| Crystal | Space group | System | Functional | Remark | Adsorption energy per O atom (against ½ O2, negative if bound, without zero-point energy) [eV] |
|---|---|---|---|---|---|
| Ta | Im-3m | free-standing 0.7 nm thick (110) film, 3 atomic layers, with 6.5 O atoms/nm² adsorbed in an ordered layer on the top face | RPBE on rescaled r2SCAN geometries | not checked against measurements | -4.52 |
| Ru | P63/mmc | free-standing 2.99 nm thick (0001) film, 14 atomic layers, with 7.9 O atoms/nm² adsorbed in an ordered layer on the top face | PBEsol on rescaled r2SCAN geometries | not checked against measurements | -2.91 |
| CoSi2 (cobalt silicide) | Fm-3m, cubic | substrate-free layer, 1.13 nm thick, parallel to the (110) plane, 6 atomic layers, with 5 O atoms/nm² adsorbed in an ordered layer on the top face | PBEsol on rescaled r2SCAN geometries | not checked against measurements | -3.63 |
| Cu | Fm-3m | free-standing 0.62 nm thick (111) film, 3 atomic layers, with 9 O atoms/nm² adsorbed in an ordered layer on the top face | PBEsol on rescaled r2SCAN geometries | not checked against measurements | -1.09 |
| RuAl | Pm-3m | free-standing 1.04 nm thick (100) film, 7 atomic layers, both faces Al-terminated, with 5.6 O atoms/nm² adsorbed in an ordered layer on the top face | r²SCAN | not checked against measurements | -3.29 |